Computed values

- wurtzite GaN with Y on 50% of the cation sites, stress-free, one quasi-random Ga24Y24N48 cell, uniform polarization reversal through the layered hexagonal structure: r²SCAN (remark: the same calculation in r2SCAN+rVV10 missed its lab check; real films switch at far lower fields) forward intrinsic coercive field (maximum-slope estimate from the switching path) 14.8 MV/cm, backward intrinsic coercive field (maximum-slope estimate from the switching path) 14.7 MV/cm
- wurtzite GaN with Sr on 8.33% of the cation sites and Ti on 8.33% of the cation sites, stress-free, one quasi-random Ga40Sr4Ti4N48 cell, uniform polarization reversal through the layered hexagonal structure: r²SCAN (remark: the same calculation in r2SCAN+rVV10 missed its lab check; real films switch at far lower fields) forward intrinsic coercive field (maximum-slope estimate from the switching path) 37.0 MV/cm, backward intrinsic coercive field (maximum-slope estimate from the switching path) 37.1 MV/cm
- orthorhombic Pca2_1 Hf0.5Zr0.5O2 with Y and Gd on 3.12% and 3.12% of the cation sites and compensating V_O on 1.56% of the O sites, fully relaxed at zero stress, one Hf15Zr15YGdO63 special quasirandom structure, uniform switching path that exchanges the polar and spacer layers: DFT-LDA (remark: the same calculation in r2SCAN+rVV10 missed its lab check; real films switch at far lower fields) forward intrinsic coercive field (maximum-slope estimate from the switching path) 9.7 MV/cm, backward intrinsic coercive field (maximum-slope estimate from the switching path) 7.5 MV/cm
- wurtzite GaN with 4.17% In on the cation sublattice, zero stress, single Ga46In2N48 SQS, homogeneous polarization switching via the nonpolar h-BN-like phase: r²SCAN+rVV10 (remark: this method missed its lab check; real films switch at far lower fields) forward intrinsic coercive field (maximum-slope estimate from the switching path) 40.3 MV/cm, backward intrinsic coercive field (maximum-slope estimate from the switching path) 40.2 MV/cm
- Gd/Ta co-substituted Pca2₁ ZrO2 (Gd on 3.12% of cation sites, Ta on 3.12% of cation sites), σ = 0, Zr30GdTaO64 SQS (one configuration), homogeneous P reversal through P4_2/nmc: r²SCAN (remark: the same calculation in r2SCAN+rVV10 missed its lab check; real films switch at far lower fields) forward intrinsic coercive field (maximum-slope estimate from the switching path) 9.7 MV/cm, backward intrinsic coercive field (maximum-slope estimate from the switching path) 9.6 MV/cm
- Fe-substituted polar orthorhombic HfO2 with Fe on 12.5% of cation sites and 3.12% of the O sites vacant to compensate it, stress-free, single Hf28Fe4O62 special quasirandom structure, collective polarization reversal through the Pbcm intermediate with oxygen crossing the cation planes: r²SCAN (remark: the same calculation in r2SCAN+rVV10 missed its lab check; includes an atom's hop to another site; real films switch at far lower fields) forward intrinsic coercive field (maximum-slope estimate from the switching path) 17.8 MV/cm, backward intrinsic coercive field (maximum-slope estimate from the switching path) 15.3 MV/cm
- Si-substituted Pca2₁ Hf0.5Zr0.5O2, 6.25% of cation sites, (001) epitaxial film, biaxial strain of -2%, alloy modelled by one Hf15Zr15Si2O64 SQS, spatially uniform switching by oxygen transit through the metal planes, via Pbcm: GGA-PBEsol (remark: the same calculation in r2SCAN+rVV10 missed its lab check; real films switch at far lower fields) forward intrinsic coercive field (maximum-slope estimate from the switching path) 18.0 MV/cm, backward intrinsic coercive field (maximum-slope estimate from the switching path) 17.5 MV/cm
- polar orthorhombic (Pca21) Hf0.5Zr0.5O2 with Ge on 3.12% of the cation sites, stress-free, one quasi-random Zr16Hf15GeO64 cell, uniform polarization reversal through the tetragonal structure: GGA-PBEsol (remark: the same calculation in r2SCAN+rVV10 missed its lab check; real films switch at far lower fields) forward intrinsic coercive field (maximum-slope estimate from the switching path) 11.4 MV/cm, backward intrinsic coercive field (maximum-slope estimate from the switching path) 10.9 MV/cm
- ZrO2 in space group Pca2₁ (No. 29), (001) film at 0% in-plane biaxial strain, single-domain switching, cross-plane oxygen motion through Pbcm: r²SCAN+rVV10 (remark: this method missed its lab check; real films switch at far lower fields) forward intrinsic coercive field (maximum-slope estimate from the switching path) 13.9 MV/cm, backward intrinsic coercive field (maximum-slope estimate from the switching path) 13.9 MV/cm
- orthorhombic Pca2_1 HfO2 with Al and Si on 6.25% and 3.12% of the cation sites and compensating V_O on 1.56% of the O sites, fully relaxed at zero stress, one Hf29Al2SiO63 special quasirandom structure, uniform switching path that exchanges the polar and spacer layers: r²SCAN+rVV10 (remark: this method missed its lab check; the saddle didn't fully converge; real films switch at far lower fields) forward intrinsic coercive field (maximum-slope estimate from the switching path) 10.2 MV/cm, backward intrinsic coercive field (maximum-slope estimate from the switching path) 6.7 MV/cm
- Gd-substituted polar orthorhombic ZrO2 with Gd on 6.25% of cation sites and 1.56% of the O sites vacant to compensate it, (001) layer under equibiaxial strain of +1%, one Zr30Gd2O63 special quasi-random cell, domain-wall-free polarization reversal through the tetragonal phase: r²SCAN+rVV10 (remark: this method missed its lab check; real films switch at far lower fields) forward intrinsic coercive field (maximum-slope estimate from the switching path) 6.1 MV/cm, backward intrinsic coercive field (maximum-slope estimate from the switching path) 4.4 MV/cm
- wurtzite GaN with Zn on 6.25% of the cation sites and compensating vacancies on 2.08% of the N sites, stress-free, one quasi-random Ga45Zn3N47 cell, uniform polarization reversal through the layered hexagonal structure: GGA-PBEsol (remark: the same calculation in r2SCAN+rVV10 missed its lab check; real films switch at far lower fields) forward intrinsic coercive field (maximum-slope estimate from the switching path) 40.0 MV/cm, backward intrinsic coercive field (maximum-slope estimate from the switching path) 40.2 MV/cm